Pr4As3 (space group I-43d)
functional: r²SCAN+rVV10
formation energy: -1.49 eV/atom

Cu2HSe2 (space group #12)
functional: r²SCAN+rVV10
formation energy: -0.12 eV/atom

La3O6Pb (space group #148)
functional: DFT-r2SCAN
formation energy: -3.03 eV/atom

Ba6Sr5Mg (space group Immm)
functional: DFT-r2SCAN
formation energy: 0.00 eV/atom

Y2Ir3PtSi4 (space group P-4m2)
functional: DFT-r2SCAN
formation energy: -1.14 eV/atom

CCo2RuSc (space group #123)
functional: DFT-r2SCAN
formation energy: -0.24 eV/atom

AsSbSn (space group #156)
functional: r²SCAN+rVV10
formation energy: 0.06 eV/atom

AuNbRh (space group #107)
functional: DFT-r2SCAN
formation energy: -0.36 eV/atom

N3Ta4Y2Zn3 (space group #15)
functional: DFT-r2SCAN
formation energy: -0.86 eV/atom

ordered CaMg0.25Zn0.75 (space group #166)
functional: DFT-r2SCAN
formation energy: -0.18 eV/atom

PaSeBr2 (space group P21/m)
functional: r²SCAN+rVV10
formation energy: -1.59 eV/atom

FPSrZn (space group #129)
functional: DFT-r2SCAN
formation energy: -2.12 eV/atom

BaF9Rb3Zn2 (space group #164)
functional: DFT-r2SCAN
formation energy: -3.05 eV/atom

Cs3F6KRb2 (space group #12)
functional: DFT-r2SCAN
formation energy: -2.86 eV/atom

CsHO4RaSi (space group #4)
functional: DFT-r2SCAN
formation energy: -2.49 eV/atom

Na5Sr3 (space group #123)
functional: DFT-r2SCAN
formation energy: 0.01 eV/atom